Simulation summary

Task: estimate the HSE06 on r²SCAN geometries result for an O atom (bonded to 1 In and 2 Ga; 3.12 Å from the defect) at an O vacancy holding two H (charge +2; as one H on metal and a hydroxyl; the missing O was bonded to 2 Ga and 1 Zn; nearest metals Ga at 1.8 Å, Ga at 1.9 Å, Zn at 2.5 Å, Zn at 3.9 Å and Ga at 3.9 Å) in amorphous InGaZnO4 (remark: such values missed their lab check; a learned potential made the glass).
Answer: quadrupole coupling C_Q of ¹⁷O 5.60 MHz